HfNiAs in P6₃/mmc, hexagonal; PBEsol+DMFT; largest paramagnetic-state d-shell local moment at long times: 0.045 μB; largest instantaneous d-electron local moment: 0.975 μB; quasiparticle mass enhancement factor m*/mb: 1.095
Co₂TiAl in P4/mmm, tetragonal; r2SCAN meta-GGA; total magnetic moment per atom: 0.3 μ_B/atom; vs experiment: Co2TiAl (Fm-3m): saturation moment per atom 0.177 μB (at 4.2 or 5 K)
β-cristobalite silicon dioxide in I4̄2d, tetragonal; r2SCAN meta-GGA; cell length a: 4.963 angstrom; c-axis lattice parameter: 7.325 angstrom; theoretical density: 2.212 g/cm³; nearest-neighbor distance averaged over all atoms: 1.613 angstrom; shortest bond length from Si to its first coordination sphere: 1.613 angstrom; longest Si bond length in the first coordination shell: 1.613 angstrom; vs experiment: a = 5.07, c = 7.17 Å (β-cristobalite); SiO2 (amorphous, fused quartz): density 2200 kg/m³ (298 K)
ordered CdS₀.₂₅Se₀.₇₅ in R3m, rhombohedral, +2% biaxial strain in the (0001) plane; Stillinger-Weber (force field); V/N: 28 Å³ per atom
CaZrN₂ in R3̄m, rhombohedral, at 1.5 GPa; DFT (PBEsol); lowest zone-center optical phonon frequency (negative if imaginary): 150.6 1/cm; lattice thermal conductivity at room temperature, averaged over x, y and z: 15.42 W/(m·K); lattice thermal conductivity perpendicular to the c axis at room temperature: 17.67 W/(m·K); κL,c(300 K): 10.92 W/(m·K); isotopically pure lattice thermal conductivity κ_pure at room temperature, averaged over x, y and z: 15.93 W/(m·K)
Ti2GaS in R3m; HSEsol; density of states N(E) averaged over approximately EF ± 0.2 eV: 0.518 states/eV per atom; mean Fermi speed: 3.637 10⁵ m/s
Cu3Au-type VPt₃, -1% uniaxial strain along [111]; HSE06 hybrid DFT; lowest zone-center optical phonon frequency (negative if imaginary): 122.9 1/cm
InAlBi2 in P-4m2, on the lattice of InAlSb2; r2SCAN meta-GGA (remark: without LO-TO splitting); highest-frequency Γ mode without LO–TO splitting: 321 1/cm